First-principles data

Q: What does r²SCAN give for interstitial F at the Si-terminated NiSi$_{2}$(111)/N-terminated TiN(111) coincidence interface (area per solute 0.88 nm², supercell with 7:12 surface cells, rotation angle 10.9°, in-plane strains in TiN of -2.8% and -2.8%) (remark: not checked against measurements; an idealized interface, with no sites tried inside the TiN)?
A: The E$_{seg}$,min (bulk interstitial reference in NiSi$_{2}$, negative = bound) is -2.28 eV.